First-principles data

Task: estimate the HSE06 result for a V_Ag^{×} center (next to 8 Ag and 4 Au) in Sn2InAg7Au2 in Amm2 (simulation box of 36 atoms) (remark: doubtful).
Answer: density of states within about 0.4 eV of the Fermi level 0.265 states/eV per atom

Q: What does r²SCAN give for a P_O center in CuO (cupric oxide) in P4_2/mmc (doped with 12.5% phosphorus)?
A: The lattice constant a is 2.971 Å, the lattice constant c is 5.239 Å, the mean distance from the doped site to its 4 nearest neighbours is 2.101 Å and the change in volume per atom is 7.751 %.

Task: estimate the r²SCAN+SOC result for the (110) surface of Ca2MgAu in P4/mmm (10.2 Å film).
Answer: surface energy 0.65 J/m²

Q: What does GGA-PBEsol give for an O_N center (site 2 of 3) in MoNb2Zr3N6 in P-6m2 (doped with 4.17% oxygen)?
A: The density of states within about 0.4 eV of the Fermi level is 0.427 states/eV per atom.

Q: What does HSE03 give for a (100) slab of SnPbSe2 in P4/nmm (8.5-Å-thick slab)?
A: The calculated band gap is 1.02 eV.

Q: What does r²SCAN give for a (11-20) slab of AlIn3Sb4 in P3m1 (9.1-Å-thick slab)?
A: The calculated band gap is 1.32 eV.

Task: estimate the PET-OMat-S (machine-learned potential) result for In4HgAs4Se in R3m.
Answer: shear modulus (Hill average) 23.25 GPa, Young's modulus (Hill average) 59.86 GPa, elastic constant C11 81.98 GPa, elastic constant C12 30.11 GPa, elastic constant C13 26.98 GPa and elastic constant C33 90.80 GPa

Q: What does HSE06 give for a (10-11) slab of Ru5Cr8 in R-3m (3.9-Å-thick slab)?
A: The density of states within about 0.2 eV of the Fermi level is 0.453 states/eV per atom.

Q: What does HSE06 give for a (10-10) slab of Pt3HfMg2 in P-3m1 (7.9-Å-thick slab) (remark: doubtful: it includes the strain energy of another functional's geometry)?
A: The surface energy is 1.59 J/m².

Task: estimate the r²SCAN result for SnZn2GeN4 in I-4.
Answer: lattice constant a 4.652 Å and lattice constant c 9.175 Å

Task: estimate the optB88-vdW result for a (010)-oriented slab of CuPdSr3 (~8 Å thick, indexed on the ordered crystal's axes).
Answer: density of states within about 0.2 eV of the Fermi level 0.647 states/eV per atom

Q: What does PBEsol+D3 give for a (010) slab of ZnMgS2 in Pmc2_1 (13.5-Å-thick slab) (remark: doubtful: it includes the strain energy of another functional's geometry)?
A: The surface energy is 0.81 J/m².

Q: What does HSEsol give for a Zn_Au^{×} center (next to 1 Au and 11 Zn) in Zn13Au3 in Amm2 (simulation box of 32 atoms)?
A: The density of states within about 0.4 eV of the Fermi level is 0.260 states/eV per atom.

Q: What does r²SCAN+rVV10 give for a (010) slab of SnPb2MgSe4 in C2/m (10.4-Å-thick slab)?
A: The surface energy is 0.57 J/m².

Q: What does HSE06 give for an Ag_Ti center (site 1 of 2) in hexagonal BTO in P6_3/mmc (substituted fraction x = 1/6) (remark: doubtful: the cell's symmetry or starting geometry may have kept it from a lower structure)?
A: The calculated widest gap near the Fermi level is 1.837 eV and the calculated gap between filled and empty levels is 0.686 eV.
As measured, BaTiO3 (perovskite) has a band gap of 3.2 eV (approximate, undoped).

Task: estimate the r²SCANh result for a Pb_Ba center in Sc2Ba2O5 in Pbam (substituted fraction x = 1/8).
Answer: calculated widest gap near the Fermi level 3.767 eV and calculated gap between filled and empty levels 3.767 eV